Calculated properties

Q: What does r2SCAN+rVV10 give for Na2Sr7O8 in P-3m1?
A: The incompressibility is 88 GPa.

Q: What does r2SCAN meta-GGA give for Zr3TaC4 in Cmmm?
A: The incompressibility is 257 GPa.

Task: estimate the r2SCAN meta-GGA result for LuMnB2 in Pnma.
Answer: incompressibility 135 GPa

Task: estimate the r2SCAN meta-GGA result for Hf4Ir2Pd2Sn2SbAs in Pm.
Answer: incompressibility 152 GPa

Task: estimate the r2SCAN meta-GGA result for Sc6Cu23 in Fm-3m.
Answer: incompressibility 125 GPa

Task: estimate the r2SCAN meta-GGA result for Sr2RuH6 in Fm-3m.
Answer: incompressibility 53 GPa

Q: What does r2SCAN meta-GGA give for CuV3O9 in C2/c?
A: The incompressibility is 44 GPa.

Task: estimate the r2SCAN+rVV10 result for KTl3MnV2TeO12 in P1.
Answer: incompressibility 51 GPa

Task: estimate the r2SCAN meta-GGA result for IrAl3 in P63/mmc.
Answer: incompressibility 165 GPa

Task: estimate the r2SCAN meta-GGA result for Ta2ReCo in Fm-3m.
Answer: incompressibility 250 GPa

Task: estimate the r2SCAN meta-GGA result for PbGe5O12 in P-31m.
Answer: incompressibility 218 GPa

Q: What does r2SCAN+U+rVV10 give for O3-NaFeO2?
A: The incompressibility is 132 GPa.